ordered Ta1.5Nb1.5Br8 (Cm, No. 8), +0.5% biaxial strain in the (001) plane / PBE+D3(BJ) / longest Nb bond length in the first coordination shell 2.862 angstrom / lattice strain Δd/d_0 of the (001) planes -0.211 %